Computed values

clean anatase TiO2(101) surface, ordered monolayer of the phosphonic acid C7H9O3P (R-PO(OH)2 → RPO3H* + H*, R = benzyl, H* on a surface anion)
functional: BEEF-vdW on rev-vdW-DF2 geometries
remark: not checked against measurements; a small difference, which magnifies errors; at one density or more, protons moved, so the layer isn't quite the equation's product
reaction energy per added molecule (on going from 2.58 to 3.45 per nm², negative if favourable): -2.0 eV
reaction energy per added molecule (on going from 3.45 to 5.17 per nm², negative if favourable): 0.7 eV

unmodified rhenium (0001), ordered monolayer of the phosphonic acid C8H19O3P (R-PO(OH)2 → RPO3H* + ½ H2, R = octyl)
functional: rev-vdW-DF2
remark: not checked against measurements; a small difference, which magnifies errors
reaction energy per added molecule (on going from 3.81 to 4.36 per nm², negative if favourable): -3.2 eV
reaction energy per added molecule (on going from 4.36 to 5.08 per nm², negative if favourable): -3.0 eV

uncoated NiAl(110) substrate, ordered monolayer of the phosphonic acid C2H7O3P (R-PO(OH)2 → RPO3H* + ½ H2, R = ethyl)
functional: r2SCAN+rVV10 on rev-vdW-DF2 geometries
remark: not checked against measurements; a small difference, which magnifies errors
reaction energy per added molecule (on going from 3.46 to 4.33 per nm², negative if favourable): -2.5 eV

unmodified cobalt (0001), ordered monolayer of the carboxylic acid C13H10O2 (R-COOH → RCOO* + ½ H2, R = biphenyl-4-yl)
functional: optB88-vdW on rev-vdW-DF2 geometries
remark: not checked against measurements; a small difference, which magnifies errors
reaction energy per added molecule (on going from 3.17 to 3.81 per nm², negative if favourable): -2.7 eV
reaction energy per added molecule (on going from 3.81 to 4.76 per nm², negative if favourable): -2.4 eV

unmodified molybdenum (110), ordered monolayer of the alcohol C8H18O (R-OH → RO* + ½ H2, R = octyl)
functional: optB88-vdW on rev-vdW-DF2 geometries
remark: not checked against measurements; a small difference, which magnifies errors
reaction energy per added molecule (on going from 3.58 to 4.09 per nm², negative if favourable): -2.3 eV
reaction energy per added molecule (on going from 4.09 to 4.77 per nm², negative if favourable): -2.3 eV

Si(110) with every atop Si site capped by one H atom, ordered monolayer of the alkene C20H40 (Si-H* + R-CH=CH2 → Si-CH2CH2R*, R = octadecyl)
functional: rev-vdW-DF2
remark: not checked against measurements; a small difference, which magnifies errors
reaction energy per added molecule (on going from 3.19 to 4.79 per nm², negative if favourable): -2.8 eV

unmodified copper (100), ordered monolayer of the sulfonic acid C12H26O3S (R-SO3H → RSO3* + ½ H2, R = dodecyl)
functional: optB88-vdW on rev-vdW-DF2 geometries
remark: not checked against measurements; a small difference, which magnifies errors
reaction energy per added molecule (on going from 4.51 to 5.26 per nm², negative if favourable): -2.2 eV

unmodified silver (111), ordered monolayer of C6H6O (R-OH → RO* + ½ H2, R = phenyl)
functional: r2SCAN+rVV10 on rev-vdW-DF2 geometries
remark: not checked against measurements; a small difference, which magnifies errors
reaction energy per added molecule (on going from 3.47 to 3.97 per nm², negative if favourable): -0.5 eV
reaction energy per added molecule (on going from 3.97 to 4.63 per nm², negative if favourable): -0.4 eV